Calculated properties

Crystal; Case; Method; Remark; Result
product adduct in the gas-phase ligand-exchange reaction of AlH(CH3)2 with Zn(C2H5)2 to give Al(C2H5)(CH3)2 and ZnH(C2H5); singlet; ωB97X-D3(BJ); -; "Zn-H distance (bond that the reaction forms) 1.68 Å; Zn-H Mayer bond order (bond that the reaction forms) 0.61"
gaseous ZnH(OSiMe3)⁺; doublet, cation of: hydrido(trimethylsiloxo)zinc; ωB97X-D3(BJ); -; "Zn-H distance (center to ligand) 1.503 Å; Zn-O distance 1.812 Å; H-Zn-O angle 180 degrees"
gaseous ZnHCl⁻; doublet, anion of: chlorohydridozinc; ωB97X-D3(BJ); -; "Zn-H distance 1.636 Å; Zn-Cl distance 2.314 Å; Cl-Zn-H angle 118 degrees"
gaseous ZnH(NMe2)⁻; doublet, anion of: (dimethylamido)hydridozinc; ωB97X-D3(BJ); the ion is at best metastable; "Zn-H distance (center to ligand) 1.630 Å; Zn-N distance 1.922 Å; H-Zn-N angle 122 degrees"
gaseous ZnH(CF3); name: hydrido(trifluoromethyl)zinc; ωB97X-D3(BJ); -; "Zn-H distance 1.528 Å; Zn-C distance 1.996 Å; C-Zn-H angle 180 degrees"
gaseous [ZnH(OiPr)]2; -; PBE0-D3(BJ); -; "Zn-H distance (centre to ligand) 1.518 Å; shortest Zn-O distance (centre to ligand) 1.933 Å; longest Zn-O distance (centre to ligand) 1.941 Å; intrinsic atomic orbital charge on the central Zn 1.25 e; Bader charge on the central Zn 1.01 e; distance between the two central atoms 2.953 Å"
gaseous ZnH(OiPr)⁻; doublet, anion of: hydrido(isopropoxo)zinc; ωB97X-D3(BJ); the ion is at best metastable; "Zn-H distance (center to ligand) 1.627 Å; Zn-O distance 1.904 Å; H-Zn-O angle 122 degrees"
gaseous ZnH(NEtMe); name: (ethylmethylamido)hydridozinc; ωB97X-D3(BJ); -; "Zn-H distance (center to ligand) 1.524 Å; Zn-N distance 1.819 Å; H-Zn-N angle 178 degrees"
gaseous ZnH(NH2); name: amidohydridozinc; ωB97X-D3(BJ); -; "Zn-H distance (center to ligand) 1.523 Å; Zn-N distance 1.816 Å; H-Zn-N angle 177 degrees"
gaseous ZnH(NEt2); -; PBE0-D3(BJ); -; "Zn-H distance (centre to ligand) 1.505 Å; Zn-N distance (centre to ligand) 1.813 Å; intrinsic atomic orbital charge on the central Zn 1.17 e; Bader charge on the central Zn 0.87 e"
gaseous ZnHBr⁺; doublet, cation of: bromohydridozinc; ωB97X-D3(BJ); -; "Zn-H distance 1.510 Å; Zn-Br distance 2.454 Å; Br-Zn-H angle 180 degrees"
gaseous ZnH(NiPr2); name: (diisopropylamido)hydridozinc; ωB97X-D3(BJ); -; "Zn-H distance (center to ligand) 1.528 Å; Zn-N distance 1.826 Å; H-Zn-N angle 180 degrees"
gaseous ZnH2⁺; doublet, cation of: zinc dihydride; ωB97X-D3(BJ); -; "Zn-H distance (center to ligand) 1.633 Å; H-Zn-H angle 132 degrees"
gaseous ZnH(SMe); name: hydrido(methanethiolato)zinc; ωB97X-D3(BJ); -; "Zn-H distance (center to ligand) 1.531 Å; Zn-S distance 2.162 Å; H-Zn-S angle 180 degrees"
gaseous ZnH(NMe2)⁺; doublet, cation of: (dimethylamido)hydridozinc; ωB97X-D3(BJ); -; "Zn-H distance (center to ligand) 1.505 Å; Zn-N distance 1.945 Å; H-Zn-N angle 180 degrees"
gaseous ZnH(OEt)⁻; doublet, anion of: ethoxohydridozinc; ωB97X-D3(BJ); the ion is at best metastable; "Zn-H distance (center to ligand) 1.628 Å; Zn-O distance 1.904 Å; H-Zn-O angle 121 degrees"